At the r2SCAN+rVV10 level, ZnTcO3F3 (space group P21) shows a volume per atom of 12 Å³/atom.